Simulation summary

Within MVS, Ta₃NbW₂Ag₂ (space group #25) (external pressure of 3 GPa) is found to have a D(E) averaged from about 0.2 eV below to about 0.2 eV above E_F of 0.785 states/eV per atom.

ReMo₂Te₆ (space group #12) was studied in MS-PBEl, where its D(E) averaged from about 0.2 eV below to about 0.2 eV above E_F equals 0.554 states/eV per atom.

Ca4Pd2Au (space group R-3m) was studied in r2SCAN-L, where its D(E) averaged from about 0.2 eV below to about 0.2 eV above E_F equals 0.438 states/eV per atom.

FeCo₄Ga₃ (space group #123) was studied in r2SCAN meta-GGA, where its D(E) averaged from about 0.2 eV below to about 0.2 eV above E_F equals 0.295 states/eV per atom, its electron spin polarization in an energy window around E_F equals 42.76 % and its maximum local spin moment equals 3.015 Bohr magnetons.

Within optB86b-vdW, Ta₇Mo (space group #139) is found to have a D(E) averaged from about 0.2 eV below to about 0.2 eV above E_F of 1.226 states/eV per atom.

Co₃SiTe₄ (space group #121) was studied in TM, where its D(E) averaged from about 0.2 eV below to about 0.2 eV above E_F equals 1.083 states/eV per atom.

Co₃RuAl₂ (space group #8) was studied in DFT (PBEsol), where its D(E) averaged from about 0.2 eV below to about 0.2 eV above E_F equals 1.202 states/eV per atom, its electron spin polarization in an energy window around E_F equals -22.15 % and its maximum local spin moment equals 0.819 Bohr magnetons.

CoPd₂Zn (space group #99) ((001)-plane biaxial strain: +0.75%) was studied in MVS, where its D(E) averaged from about 0.2 eV below to about 0.2 eV above E_F equals 0.639 states/eV per atom, its Fermi-surface average of v_F equals 3.494 10⁵ m/s, its electron spin polarization in an energy window around E_F equals -50.13 % and its maximum local spin moment equals 1.943 Bohr magnetons.

Within DFT-LDA, V₇Ni (space group #229) is found to have a D(E) averaged from about 0.2 eV below to about 0.2 eV above E_F of 1.147 states/eV per atom.

In2ZrC (space group P63/mmc) was studied in HSE06 hybrid DFT, where its D(E) averaged from about 0.2 eV below to about 0.2 eV above E_F equals 0.633 states/eV per atom.

InGeP (space group #186) ((112̄0)-plane biaxial strain: -4.5%) was studied in WC, where its D(E) averaged from about 0.2 eV below to about 0.2 eV above E_F equals 0.333 states/eV per atom.

Within WC, yttrium monoselenide (space group #221) is found to have a D(E) averaged from about 0.2 eV below to about 0.2 eV above E_F of 0.922 states/eV per atom and a Fermi-surface average of v_F of 3.956 10⁵ m/s.

Cr₈Co (space group #139) (+2.4% [100] uniaxial strain, lateral dimensions fixed) was studied in r2SCAN meta-GGA (remark: doubtful), where its D(E) averaged from about 0.2 eV below to about 0.2 eV above E_F equals 0.776 states/eV per atom, its electron spin polarization in an energy window around E_F equals 17.42 %, its maximum local spin moment equals 1.737 Bohr magnetons, its strain energy equals 7.623 meV/atom and its uniaxial stress (+ tensile, − compressive) equals 8.537 GPa.

ZrN (space group P63/mmc) was studied in r2SCAN meta-GGA (remark: doubtful: the k-mesh, or the interpolation on it, may be too coarse), where its D(E) averaged from about 0.2 eV below to about 0.2 eV above E_F equals 0.270 states/eV per atom and its Fermi-surface average of v_F equals 4.861 10⁵ m/s.

Within DFT (PBEsol), Mn₆GaGe (space group #123) ((100)-plane biaxial strain: +1%) is found to have a D(E) averaged from about 0.2 eV below to about 0.2 eV above E_F of 0.943 states/eV per atom, an electron spin polarization in an energy window around E_F of -6.15 %, a maximum local spin moment of 2.806 Bohr magnetons, a strain energy of 1.248 meV/atom and a mean in-plane stress (negative in compression) of 1.575 GPa.

cubic Laves phase EuRh₂ ((001)-plane biaxial strain: -1.2%) was studied in BEEF-vdW, where its D(E) averaged from about 0.2 eV below to about 0.2 eV above E_F equals 2.635 states/eV per atom, its electron spin polarization in an energy window around E_F equals 75.10 %, its maximum local spin moment equals 6.508 Bohr magnetons, its strain energy equals 2.936 meV/atom and its mean in-plane stress (negative in compression) equals -1.983 GPa.

Within WC, Sn₃Zn₂Te₅ (space group #166) is found to have a D(E) averaged from about 0.2 eV below to about 0.2 eV above E_F of 0.155 states/eV per atom.

W₂Si₃Ge (space group #38) was studied in DFT (PBEsol), where its D(E) averaged from about 0.2 eV below to about 0.2 eV above E_F equals 0.333 states/eV per atom.

W₃Si₂ (space group #127) (under biaxial strain of +2% in the (001) plane, other dimensions fixed) was studied in HISS+SOC, where its D(E) averaged from about 0.2 eV below to about 0.2 eV above E_F equals 0.359 states/eV per atom, its strain energy equals 21.64 meV/atom and its mean in-plane stress (negative in compression) equals 11.69 GPa.

Pd2NiSn (space group P4/mmm) was studied in HSE06 hybrid DFT (remark: doubtful: the average over energy may be far from the value at the Fermi level itself, and can even change the other way), where its D(E) averaged from about 0.2 eV below to about 0.2 eV above E_F equals 0.339 states/eV per atom.

Within r2SCAN+rVV10, CoNi₄Cu₃ (space group #65) is found to have a D(E) averaged from about 0.2 eV below to about 0.2 eV above E_F of 0.734 states/eV per atom, an electron spin polarization in an energy window around E_F of -63.39 % and a maximum local spin moment of 2.141 Bohr magnetons.

V₅Te₂ (space group #139) was studied in HSE06+D3(BJ), where its D(E) averaged from about 0.2 eV below to about 0.2 eV above E_F equals 0.560 states/eV per atom.

niobium monotelluride (space group #194) ((112̄0)-plane biaxial strain: +1%) was studied in DFT (PBEsol), where its D(E) averaged from about 0.2 eV below to about 0.2 eV above E_F equals 0.514 states/eV per atom, its Fermi-surface average of v_F equals 3.774 10⁵ m/s, its strain energy equals 2.508 meV/atom and its mean in-plane stress (negative in compression) equals 1.766 GPa.

La₂PdNiBi₂ (space group #187) was studied in TM, where its D(E) averaged from about 0.2 eV below to about 0.2 eV above E_F equals 0.471 states/eV per atom.